Computed values

* VWGeSi3(110) (space group P4mm, #99), 6.8 Å slab: MACE-MPA-0 (machine-learned potential) surface energy σ 1.64 J/m2
* SrAuP(11-20) (space group P-6m2, #187), 6.4 Å slab: LDA (remark: doubtful: it includes the strain energy of another functional's geometry) surface energy σ 1.20 J/m2
* Pb2SnSeTe2 (space group P3m1), (11-20) surface, 6.7 Å film: HSE06 surface energy σ 0.35 J/m2
* TiIrZn2(110) (space group F-43m, #216), 10.8 Å slab: PET-MAD-S 1.6 (machine-learned potential) (remark: doubtful: the cell's symmetry or starting geometry may have kept it from a lower structure) surface energy σ 1.70 J/m2
* Ba6Pt2Au (space group P-31m), (10-10) surface, 6.8 Å film: WC (remark: doubtful: it includes the strain energy of another functional's geometry) surface energy σ 0.71 J/m2
* Sc6Te2Se(010) (space group C2/m, #12), 3.8 Å slab: GGA-PBEsol surface energy σ 1.26 J/m2
* Hf2CSb(11-20) (space group P63/mmc, #194), 5.1 Å slab: HSE06 (remark: doubtful: it includes the strain energy of another functional's geometry) surface energy σ 1.91 J/m2
* CaAuBi2(100) (space group I4/mmm, #139), 4.7 Å slab: PET-OMAD-S (machine-learned potential) surface energy σ 0.54 J/m2
* YSc2Pd3(101) (space group P4/mmm, #123), 9.4 Å slab: vdW-DF3-opt2 (remark: doubtful: it includes the strain energy of another functional's geometry) surface energy σ 1.65 J/m2
* HfWO4(110) (space group I41md, #109), 9.6 Å slab: MS-PBEl (remark: doubtful: it includes the strain energy of another functional's geometry) surface energy σ 1.09 J/m2
* arsenopyrite-type RhP2 (space group P21/c), (100) surface, 10.6 Å film: rev-vdW-DF2 (remark: doubtful: it includes the strain energy of another functional's geometry) surface energy σ 1.38 J/m2
* La5AuSn2(010) (space group Pbam, #55), 12.8 Å slab: GGA-PBEsol surface energy σ 0.96 J/m2
* BaGeO3 (space group P212121), (100) surface, 6.8 Å film: HSE06 surface energy σ 0.60 J/m2
* NaLi2LaP2(10-10) (space group P-3m1, #164), 11.1 Å slab: HISS surface energy σ 1.26 J/m2
* In2AlNAs2 (space group I-4m2), (100) surface, 4.0 Å film: optPBE-vdW (remark: doubtful: it includes the strain energy of another functional's geometry) surface energy σ 0.59 J/m2
* CaCu2GaGe(100) (space group Imm2, #44), 12.0 Å slab: GGA-PBEsol surface energy σ 1.13 J/m2
* Hf4VN4 (space group I4/m), (100) surface, 6.9 Å film: HSE06 (remark: doubtful: it includes the strain energy of another functional's geometry) surface energy σ 1.98 J/m2
* Ni3Cu4(001) (space group C2/m, #12), 15.6 Å slab: GGA-PBEsol surface energy σ 2.24 J/m2
* ZrNi2Al5(100) (space group I4/mmm, #139), 8.0 Å slab: r²SCAN surface energy σ 1.91 J/m2
* samarium orthoferrite(100) (space group Pnma, #62), 10.6 Å slab: SevenNet-0 (machine-learned potential) surface energy σ 1.04 J/m2
* VNi(101) (space group P4/nmm, #129), 10.3 Å slab: r²SCAN surface energy σ 3.18 J/m2
* Sr2NiCu(11-20) (space group R3m, #160), 4.2 Å slab: BEEF-vdW (remark: doubtful: it includes the strain energy of another functional's geometry) surface energy σ 0.63 J/m2
* Cs2IrOCl5(001) (space group Cmcm, #63), 12.9 Å slab: LDA (remark: doubtful: it includes the strain energy of another functional's geometry) surface energy σ 0.17 J/m2
* MgZrPdAg(110) (space group F-43m, #216), 13.9 Å slab: EAM (force field) surface energy σ 1.24 J/m2